Calculated properties

Within PBEsol on HSE06+D3(BJ) geometries, the model's 84 B atoms bonded to three N in the h-BN in a stack of h-BN on monolayer WSe2 (remark: atoms' shifts narrowly missed their lab check; one small model of the interface) is found to have a mean initial-state B 1s binding-energy shift (relative to the mean line inside the h-BN) of 0.00 eV, a lowest initial-state B 1s binding-energy shift (relative to the mean line inside the h-BN) of 0.00 eV and a highest initial-state B 1s binding-energy shift (relative to the mean line inside the h-BN) of 0.02 eV.

Within PBEsol on HSE06+D3(BJ) geometries, the model's 126 B atoms bonded to three N in the h-BN in a stack of h-BN on monolayer MoS2 (remark: atoms' shifts narrowly missed their lab check; one small model of the interface) is found to have a mean initial-state B 1s binding-energy shift (relative to the mean line inside the h-BN) of 0.00 eV, a lowest initial-state B 1s binding-energy shift (relative to the mean line inside the h-BN) of -0.02 eV and a highest initial-state B 1s binding-energy shift (relative to the mean line inside the h-BN) of 0.02 eV.